Sc5Cu4Al, (101) film, about 13 Å thick ({510} on the underlying cubic axes), with Pd for the outermost Cu | GAM | density of states within about 0.2 eV of the Fermi energy: 0.931 states/eV per atom | electron spin polarization in an energy window around EF: 4.16 % | maximum site-projected spin moment: 0.185 Bohr magnetons
Co₂NiCu₂ intermetallic (I4mm, no. 107), (1 1 0)-oriented surface, 6.9 Å slab | HISS | calculated E_gap: 0.00 eV
W4MoS7Se3 (Cm), sheet, 2 layers | HSEsol+SOC | calculated minimum vertical band gap: 1.742 eV
ScPt2Sn (P63/mmc), neutral O interstitial, 32-atom cell, from the pure elements | optB86b-vdW (remark: doubtful: it includes the strain energy of another functional's geometry) | energy of formation: -1.94 eV
MnAl intermetallic (P4/mmm, no. 123) | r²SCAN | density of states within about 0.4 eV of the Fermi energy: 0.484 states/eV per atom | electron spin polarization in an energy window around EF: -44.30 % | maximum site-projected spin moment: 2.553 Bohr magnetons; vs measured: MnAl (τ, P4/mmm): ordered moment = 1.94 μB (for Mn)
F1 Gd1 S1 (P4/nmm, no. 129), chlorine incorporated on the sulfur sublattice (Cl_S), 1 in every 8 substituted | HSE (remark: doubtful) | net magnetic moment of the simulation cell (spin only): 56.25 Bohr magnetons | maximum site-projected spin moment: 6.877 Bohr magnetons
Ru₄FeGa₅ intermetallic (P4/mmm, no. 123), (1 1 0)-oriented surface, 6.3 Å slab | GGA-PBEsol | density of states within about 0.2 eV of the Fermi energy: 0.963 states/eV per atom | electron spin polarization in an energy window around EF: -4.74 % | maximum site-projected spin moment: 2.339 Bohr magnetons
MgZrPd₂ intermetallic (Fm-3m, no. 225), (1 1 0)-oriented surface, 9.2 Å slab | GGA-PBEsol | surface energy: 1.48 J/m^2
ordered Ga₀.₆₂₅Al₀.₃₇₅As₀.₇₅Sb₀.₂₅ (Pm, no. 6), selenium incorporated on the antimony sublattice (Se_Sb) (next to 1 Al and 3 Ga), 1 in every 4 substituted | r2SCAN-L | calculated widest gap in the density of states around EF: 0.730 eV | calculated energy gap between occupied and unoccupied states: 0.000 eV
α-PbO2-type GeO₂, tantalum incorporated on the germanium sublattice (Ta_Ge), x_Ta = 25% | r²SCAN | a: 4.479 angstrom | b lattice parameter: 5.443 angstrom | lattice parameter c: 4.941 angstrom | doped-site bond distance d_avg, averaged over the 6 nearest neighbours: 2.007 angstrom | per-atom volume change ΔV/V0: 9.965 %
anti-K2NiF4-type K₄OBr₂, (1 0 0)-oriented surface, 5.1 Å slab | PBEsol+D3 | conduction band minimum below the vacuum level: 0.63 eV
Ac1 O6 Sc1 Te1 (P312, no. 149), (11-20)-oriented surface, 8.0 Å slab | HISS | conduction band minimum below the vacuum level: 3.52 eV
As3 O12 Sb1 Sc4 (R3m, no. 160) | r²SCAN | hole effective mass (harmonic mean over directions): 1.840 m_0 | mixing energy relative to ScAsO₃ and ScSbO₃ in the R3m structure: 2.481 meV per atom
Al2 Co1 O8 Te1 (Cmmm, no. 65), neutral vacant oxygen site (Va_O) (next to 2 Al and 1 Te), 24-atom supercell | r²SCAN | mean outward displacement of first-shell atoms from the defect site: 0.222 angstrom | greatest distance moved by any host atom: 0.262 angstrom
BaRhO6I (P312), neutral He interstitial, 27-atom cell | r²SCAN | greatest distance moved by any host atom: 0.038 angstrom
Ca₂Zn₃Ga₄Al intermetallic (P-4m2, no. 115), neutral zinc interstitial (Znᵢ), 30-site supercell, all Δμ = 0 relative to the elemental phases | r²SCAN (remark: doubtful) | energy of formation: 1.74 eV
ordered LiBr₀.₅I₀.₅ (Cm, no. 8), (0 1 0)-oriented surface, 8.6 Å slab | r2SCAN+D3(BJ)-ATM | conduction band minimum below the vacuum level: 1.72 eV
Zn₂PbTe₄ (zinc lead telluride) (Fmm2, no. 42) | GGA-PBEsol | density of states within about 0.4 eV of the Fermi energy: 0.354 states/eV per atom
Cu₃AlIn₂Se₆ (copper aluminum indium selenide) (C2, no. 5) | HSE06+D3(BJ) | electron effective mass: 0.17 m_0
Sc3Ru2Co (P4/mmm) | GGA-PBEsol | calculated E_gap: 0.00 eV
A15 Mo₃Ge, rhodium incorporated on the molybdenum sublattice (Rh_Mo), 1 in every 24 substituted | r2SCAN+SOC (remark: doubtful: it includes the strain energy of another functional's geometry) | substitutional energy: 0.72 eV
NiSnO₃ (nickel tin oxide) (R-3, no. 148), (0001)-oriented surface, 9.2 Å slab | rigid-ion Morse (force field) | surface energy: 2.68 J/m^2
Ge3 Si4 Sn5 (P3m1, no. 156), antimony incorporated on the tin sublattice (Sb_Sn) (site 4 of 5), x_Sb = 20% | r²SCAN | a: 4.169 angstrom | lattice parameter c: 21.47 angstrom | doped-site bond distance d_avg, averaged over the 4 nearest neighbours: 2.751 angstrom | per-atom volume change ΔV/V0: 1.535 %
Ba6O5F (C2/m), (010) surface, 11.6 Å film | HISS | WF: 2.58 eV